{"compound": "CH₃NCCH₂(ads) on Ru(101̄1)", "method": "optB88-vdW//rev-vdW-DF2", "remark": "the same calculation in rev-vdW-DF2 missed its lab check on binding energies", "ΔG of adsorption at 200 °C and a pressure of 10 Pa, harmonic adsorbate model [eV]": -1.93, "ΔG of adsorption at 300 °C and a pressure of 10 Pa, harmonic adsorbate model [eV]": -1.63, "ΔG of adsorption at 400 °C and a pressure of 10 Pa, harmonic adsorbate model [eV]": -1.34}